r2SCAN meta-GGA gives Nb₂V₃Fe [R3̄m, #166] (+1.5% isotropic strain within the (0001) plane) a mean atomic volume of 14.7 Å^3/atom.
vdW-DF-C09 gives Pd7In [I4/mmm] a density of states within about 0.2 eV of the Fermi energy of 1.275 states/eV per atom.
DFT (PBEsol) predicts that Sc₃Co₆ZnIn₂ [C2/m, #12] has a bulk modulus B_0 of 148 GPa.
MACE-MPA-0 (machine-learned potential) predicts that Ga₃BN₂P₂ [P3m1, #156] has a softest optical mode frequency at q = 0 (negative if unstable) of 60.04 cm⁻¹.
r2SCAN+rVV10 gives Ba₂MnZn₂As₂O₂ [I4/mmm, #139] (-0.5% isotropic strain within the (001) plane) a theoretical band gap E_g of 0.00 eV.
r2SCAN meta-GGA predicts that B2 NiAl [Pm3̄m, #221] (+3% shear, axes [110] and [001]) (remark: without LO-TO splitting) has a top zone-centre optical mode of 330 cm⁻¹.
DFT-LDA predicts that ZrGeSb [P4/nmm, #129] has a theoretical band gap E_g of 0.00 eV.
HSE12s gives Ti₂Mo₂C₃N [Cmmm, #65] a density of states within about 0.2 eV of the Fermi energy of 0.227 states/eV per atom.
vdW-DF gives BaGa4 [I4/mmm] an E_f of -0.50 eV/atom.
rev-vdW-DF2 predicts that Ti₄CuGaN₂ [P6̄m2, #187] has a density of states within about 0.2 eV of the Fermi energy of 0.607 states/eV per atom.
r2SCAN meta-GGA gives PbGe₄O₉ [C2, #5] an E_f of -1.74 eV/atom.
TPSS predicts that CaH₂ [P4₂/mnm, #136] has an energy relative to the Pnma phase of 140.6 meV atom⁻¹.
r2SCAN meta-GGA gives InAlPAs [R3m, #160] an a-axis lattice constant of 4.096 angstrom, a c lattice constant of 20.02 angstrom, a crystal density of 4.243 g/cm^3 and a ⟨d_NN⟩ of 2.433 angstrom.
HSE06 hybrid DFT predicts that La₂Cu₃Si [Pmm2, #25] has an E_f of -0.40 eV/atom.
MS2 predicts that CdAl₂Te₄ [P4/nbm, #125] (remark: doubtful: it includes the strain energy of another functional's geometry) has an E_f of -0.30 eV/atom.
LDA (VWN) gives RhAu [P4/mmm] (remark: doubtful: it includes the strain energy of another functional's geometry) a mixing enthalpy (reference states: Au and Rh, both in space group Fm3̄m) of 249.0 meV atom⁻¹.
r2SCAN meta-GGA gives ScInGa₂N₄ [P2/m, #10] (uniaxial strain ∥ [001]: +3%) a longest N–neighbour distance in the first coordination sphere of 2.332 angstrom and an average strain perpendicular to the loading direction of -0.714 %.
HSE06 hybrid DFT gives SnGe₄C [Imm2, #44] (at 3 GPa) a theoretical band gap E_g of 0.00 eV.
DFT (PBEsol) gives MgCdZn₂TeSe₃ [Cm, #8] (+0.75% shear, axes [010] and [001]) (remark: without LO-TO splitting) a top zone-centre optical mode of 293 cm⁻¹.
r2SCAN meta-GGA predicts that HfZr₅In₃N₃ [Cm, #8] has an E_f of -1.20 eV/atom.
optPBE-vdW predicts that BaPb₂SnTe₄ [P2/m, #10] has a mean atomic volume of 37.6 Å^3/atom.
HSE06 hybrid DFT predicts that ScFeGa₅ [P4/mmm, #123] has a theoretical band gap E_g of 0.00 eV.
PET-OMat-S (machine-learned potential) gives Mo₂Ru₃Ir₂Rh [Amm2, #38] a shear modulus (VRH average) of 161.8 GPa, a Young's modulus E in the Hill approximation of 408.7 GPa, a Poisson's ratio (Voigt–Reuss–Hill average) of 0.263, a longitudinal wave speed c_L in a polycrystal of 5.945 km/s, a transverse sound velocity v_t of the polycrystalline aggregate of 3.373 km/s and a Debye temperature from elastic wave velocities of 459.6 K.
PET-OMat-S (machine-learned potential) gives MgCd4S3Te2 [I-4m2] a mean atomic volume of 29.6 Å^3/atom.